First-principles data

HSE06 (relaxed in HSE06) gives one F atom replacing one O atom in amorphous In-Ga-Zn oxide (In:Ga:Zn atomic ratio 3:1:1) (where the host O atom was bonded to Zn at 1.96, 2.06 and 2.14 Å and to In at 2.08 Å) (remark: a learned potential made the glass; not checked against measurements; one site in one model; the ion has left its site, so it's more like an interstitial near a neutral vacancy) an E_CBM - E(1+/1-) of -0.77 eV. transition-state theory with Eckart tunneling on PBE0-D3(BJ)//ωB97X-D3(BJ) predicts that the gas-phase reaction Ru(cyclo[CHCHCHCHN])(EtCp) + SiH(NH2)3 → RuH(cyclo[CHCHCHCHN]) + Si(NH2)3(cyclo[C(CH2CH3)CHCHCHCH]) (second reactant: a molecular model of a hydride on nitride; surface modeled: silicon nitride) (remark: not checked against measurements; in ωB97M-V at 300 °C it's limited by the products' separation, so only an upper bound; another of the model's groups binds in the highest saddle, which may lie too low) has a log10 of the bimolecular rate constant in cm³/(molecule·s) at 100 °C (high-pressure limit) of -56.8, a log10 of the bimolecular rate constant in cm³/(molecule·s) at 200 °C (high-pressure limit) of -46.5, a log10 of the bimolecular rate constant in cm³/(molecule·s) at 300 °C (high-pressure limit) of -39.8 and a log10 of the bimolecular rate constant in cm³/(molecule·s) at 400 °C (high-pressure limit) of -35.0. DFT-HSE06 gives O_S in wurtzite CdS [P63mc] a sole stable charge state of 0.00 e. DFT (LDA) gives a (001) superlattice of anatase TiO2 and SnO2 (1 and 1 cation planes in turn, stress-free, space group I-4m2, the ideal anatase cell's axes a ≤ b, single domain at 0 K and fixed strain) (remark: the same calculation in r2SCAN+rVV10 missed its lab check) a relative permittivity perpendicular to the layers, evaluated between ±1 MV/cm of 13.3, a change in cross-plane polarization from 0 to 1 MV/cm of 1.09 μC cm⁻² and a stored energy density U at 1 MV/cm along the stacking direction of 0.55 J/cm³. r2SCAN+rVV10 gives the reaction Si-O + HF → Si-F + H-O of one molecule with one Si-O bond in non-crystalline Si4O5N2 (TS structure for a 1.59 Å scissile bond chosen as representative, where the attacked silicon has 4 O ligands and the leaving oxygen binds 2 Si at 128° to the bond) (remark: a learned potential made the glass; the attacked bond doesn't fully break; a higher saddle may lie on the way) an imaginary-mode wavenumber with the rest of the host held rigid of 476 cm-1, a Si–O distance (attacked atom to leaving atom) of 1.70 Å, an internuclear distance r between the attacked silicon and the fluorine of the attacking molecule of 1.87 Å, a F–H distance (F from the molecule, H the transferred atom) of 1.34 Å and an O···H distance (leaving atom to transferred atom) of 1.08 Å. rev-vdW-DF2 predicts that the reaction Mo(CH2CHCH2)(Cp)* → Mo(CH2CHCH2)* + (Cp)* on Mo(111) (remark: this method puts whole depositions too far uphill) has a ΔEr (each adsorbed species calculated separately) of -0.33 eV. r2SCAN-D4//ωB97X-D3(BJ) gives the gas-phase electron-impact dissociative ionization e + SbFCl2 → SbCl2⁺ + F + 2e (remark: not checked against measurements) a reaction threshold energy from thermochemistry at 0 K of 12.97 eV. HSE06 on r2SCAN geometries predicts that an O atom (bonded to 3 In and 1 Ga; 2.49 Å from the defect) at interstitial H (charge -1; as a hydroxyl; nearest metals Ga at 2.4 Å, In at 2.6 Å, In at 2.7 Å, In at 3.2 Å and In at 3.2 Å) in a-InGaZnO (In:Ga:Zn = 2:2:1) (remark: such values missed their lab check; a learned potential made the glass; metals trap two of the electrons, and in HSE06 such forms are almost never as stable as charge +1; includes a lasting rearrangement of the glass) has a C_Q(¹⁷O) of 1.61 MHz. HSE06 on r2SCAN geometries predicts that a Ga atom (neighbours O at 1.83, 1.84 and 1.88 Å; H at 1.58 Å; nearest metal Ga at 2.97 Å; 1.58 Å from the defect) at an O vacancy holding one H (charge 0; as H on metal; the missing O was bonded to 2 In and 1 Ga; nearest metals Ga at 1.8 Å, In at 2.3 Å, In at 2.6 Å, In at 3.7 Å and In at 3.7 Å) in amorphous In-Ga oxide (In:Ga = 1:1) (remark: a learned potential made the glass; it may ionize in a larger cell; this form is never the stable one in HSE06) has a s contribution to the local spin moment in the PAW sphere of 0.009 electrons, a p-electron spin moment of the atom within its PAW sphere of 0.011 electrons and a d spin density integrated over the atom's PAW sphere of 0.001 electrons. a collision-limit estimate on r2SCAN-D4//PBE0-D3(BJ) predicts that the gas-phase reaction SbBr2 → SbBr + Br (remark: not checked against measurements) has a log10 of an upper bound on the high-pressure rate constant in s⁻¹ at 200 °C of -14.2, a log10 of an upper bound on the high-pressure rate constant in s⁻¹ at 300 °C of -9.1 and a log10 of an upper bound on the high-pressure rate constant in s⁻¹ at 400 °C of -5.4. HSE06+rVV10 on r2SCAN+rVV10 geometries gives one lithium atom on free-standing monolayer 1H-MoSe2 with a vacancy of one molybdenum and three of its selenium neighbours (cut from the upper face) (remark: not checked against measurements; leaving the opening costs more) a penetration barrier from above, relative to the landing site of 0.28 eV and an activation energy for passing through the sheet from below, starting from the landing site of 0.12 eV. harmonic transition-state theory on rev-vdW-DF2 predicts that the reaction SiClCH2CHCH2* → CH2CHCH2* + SiCl* on Si-terminated CoSi2(111) (remark: this method missed its lab check on barriers) has a log10(k1/s⁻¹), forward step, T = 200 °C of 1.9, a log10(k1/s⁻¹), forward step, T = 300 °C of 4.1, a log10(k1/s⁻¹), forward step, T = 400 °C of 5.6 and a log10 of the backward rate constant in site⁻¹ s⁻¹ at 300 °C and unit coverages of 4.5. r2SCAN on a learned potential's geometries predicts that an additional O atom in a-Ru70Ta30 (averaged over the simulated samples) (remark: a learned potential made the glass; too high, as those sites weren't relaxed in DFT) has a median energy of its other sites above the most stable of 1.82 eV. DFT-r2SCAN gives the Ru adatom on hcp Ru(10-11) (non-reconstructed surface, lowest-γ termination) (remark: not checked against measurements; uses lower magnetic states in which it wasn't relaxed) a harmonic TST attempt frequency for the [010] hop of 2.2 THz and a magnitude of the imaginary mode frequency at the saddle point for the hop along [010] of 1.9 THz. RPBE//r2SCAN+rVV10 gives the removal of one surface atom as IrCl3(g) on Ir(111) slab, initially bare, with Cl surface coverage of 3.9 atoms per square nanometre (0.76 nm² slab cell) (remark: not checked against measurements; an upper bound) an energy of removal at the most favourable site found, using surface ligands where any are needed of 5.16 eV. r2SCAN with semicore states predicts that a Zn atom (bonded to 3 O at 1.82 to 2.02 Å) in low-density amorphous InGaZnO4 (4.75 g/cm³) (sample 8, generated by quenching, no defect introduced) (remark: such values missed their lab check; a learned potential made the glass) has a zinc-67 quadrupolar coupling C_Q of 55.3 MHz.